Computed values

1. Hf2TaZr3GaBi2 in Amm2: GGA-PBEsol E_f -0.37 eV per atom
2. B1 InAs, neutral Auᵢ, 32-atom supercell, As-rich conditions: PET-MAD-S 1.6 (machine-learned potential) ΔE_f 0.13 eV
3. rhombohedral Cd1 Se7 Zn6 in R3m, rhombohedral: MS1 calculated largest eigenvalue gap in the neighborhood of the Fermi level 1.307 eV, calculated occupied-unoccupied gap 1.307 eV
4. MnCoPt2Ni2 in P2/m, (001) surface, 12.7 Å film: GGA-PBEsol E_vac − E_F 5.12 eV
5. CaNb2Ir2 in I4/mmm, Ta substituting for Nb, 1 in 10: vdW-DF2 ΔE_sub -0.11 eV
6. hexagonal Na1 Se1 (112̄0) surface in P6₃/mmc, hexagonal, slab thickness = 9.3 Å: r2SCAN meta-GGA E_vac − E_CBM 3.24 eV
7. orthorhombic Ge2 Sc1 in Cmcm, orthorhombic, Al_{Ge} (next to 2 Ge and 6 Sc), site fraction 1/36: HSE06 hybrid DFT density of states within about 0.4 eV of the Fermi energy 0.321 states/eV per atom
8. orthorhombic Ag2 In1 Sn3 Zr2 in Fmmm, orthorhombic: PET-OMat-S (machine-learned potential) bulk modulus B_0 80 GPa
9. monoclinic Br5 Ce2 (001) surface in P2₁/m, monoclinic, slab thickness = 13.4 Å: PBEsol+SOC E_vac − E_F 4.05 eV
10. tetragonal P1 S1 Zr1 in P4/nmm, tetragonal: DFT-LDA density of states within about 0.2 eV of the Fermi energy 0.329 states/eV per atom
11. Th2S2SeH2, Ce substituting for Th in a sheet, 12.5% Ce: rev-vdW-DF2+U (remark: doubtful) E_vac − E_CBM 5.87 eV
12. Pd3 Ta1, (101̄0) slab, t_film ≈ 14 Å, surface ∥ parent {10-10}_hex, Ni replacing the outermost Pd: HSE06 hybrid DFT density of states within about 0.2 eV of the Fermi energy 0.373 states/eV per atom
13. hexagonal C2 Cu1 Ga1 Nb4 in P6̄m2, hexagonal: GGA-PBEsol bulk modulus B_0 195 GPa
14. tetragonal Cd1 Cu2 Ge1 Te4 in I4̄2m, tetragonal, Pb_{Cd}, site fraction 1/5: r2SCAN meta-GGA (remark: doubtful) ΔE_sub 0.77 eV
15. BaLa5S8 in I-4, neutral Ba-on-La antisite (site 1 of 2), 28-atom cell, from the pure elements: DFT-LDA (remark: doubtful: it includes the strain energy of another functional's geometry) ΔE_f -0.24 eV
16. Cs2KInCl6 in Fm-3m: PET-OMat-S (machine-learned potential) volume 34.7 Å^3/atom
17. BaC2 in C2/c, (010) surface, 9.4 Å film: HSEsol calculated smallest valence-to-conduction band gap at the same k-point 3.124 eV
18. orthorhombic Be1 Cd2 Se1 Te2 in Imm2, orthorhombic: HSE06 hybrid DFT calculated smallest valence-to-conduction band gap at the same k-point 1.703 eV
19. cubic Fe1 O6 Ra2 Ta1 in Fm3̄m, cubic: GGA-PBEsol (remark: not the ground state) largest on-site spin moment 3.928 μ_B
20. Zr6CoCl15 in Im-3m, neutral Cu interstitial, 44-atom cell, from the pure elements: MACE-MPA-0+D3(BJ) (machine-learned potential) ΔE_f 1.63 eV
21. tetragonal Sn1 Ta1 Ti2 (110) surface in P4/mmm, tetragonal, slab thickness = 4.8 Å: GGA-PBEsol density of states within about 0.2 eV of the Fermi energy 1.595 states/eV per atom
22. tetragonal Cr2 Ga1 in I4/mmm, tetragonal: r2SCAN meta-GGA unit-cell edge length a 2.943 angstrom, D_calc 7.877 g/cm³, average nearest-neighbor distance 2.441 angstrom, average distance from Cr to its 8 nearest neighbors 2.480 angstrom
23. orthorhombic C1 Cr3 Ge1 in Cmcm, orthorhombic: r2SCAN meta-GGA density of states within about 0.4 eV of the Fermi energy 0.585 states/eV per atom, spin polarisation in the vicinity of the Fermi level 12.70 %, largest on-site spin moment 1.645 μ_B
24. monoclinic Pt1 S4 Sn1 in C2/m, monoclinic: OFR2 energy at which optical absorption first reaches 10 per micrometre 1.695 eV, R(589 nm) 39.74 %, refractive index at a wavelength of 589 nm 3.964, extinction coefficient κ (λ = 589 nm) 1.293, refractive index at a wavelength of 193 nm 2.039, extinction coefficient κ (λ = 193 nm) 1.990